Simulation summary

r²SCAN-D4//ωB97X-D3(BJ) run on gas-phase protolysis Ru(EtCp)(dmpd) + HI → Ru(EtCp)I + Hdmpd, Hdmpd: 2,4-dimethyl-1,3-pentadiene, dmpd: 2,4-dimethylpentadienyl (remark: the same calculation in ωB97M-V missed its lab check on activation energies; a far lower saddle may exist) finished: TS enthalpy at 298 K relative to separated reactants (singlet pathway, step 2 of 2) = 5.4 kJ mol⁻¹
r²SCAN on HSE06 geometries run on diamond cubic Si (Fd-3m), vacancy of Si, charge -1, spin 1/2, about C2v symmetry, nucleus: Si with 4 Si at 2.36 to 2.40 Å, 2.4 Å from the atom with the most spin, mean of 2 alike (remark: not the lowest state that a search found; the ground state is unsure) finished: N↑ − N↓ in the atom's Voronoi cell = 0.054 electrons
rev-vdW-DF2 run on solid Ru(C5H4Br)(C5H5) (C5H4Br has SMILES Brc1ccc[cH-]1), molecular crystal, space group P21/m, Z = 2 in the primitive cell (remark: this method missed its lab check on differences between like compounds; this functional's sublimation energies depend on the pseudopotentials) finished: sublimation energy excluding zero-point and thermal contributions = 98.0 kJ mol⁻¹, molar sublimation enthalpy Δ_subH_m(298 K) = 92.7 kJ mol⁻¹, energy cost of breaking up the lattice into free molecules without geometry relaxation = 98.9 kJ mol⁻¹, single-molecule energy change on optimisation in vacuo from the solid-state geometry = -0.8 kJ mol⁻¹
r2SCAN meta-GGA run on copper dialuminide (I4/mcm), chlorine displaced off-center from the copper lattice site finished: relaxation volume in a 192-site supercell = 17.8 Å^3, nearest defect atom–Al distance = 2.31 Å, off-center displacement of the Cl defect atom = 0.95 Å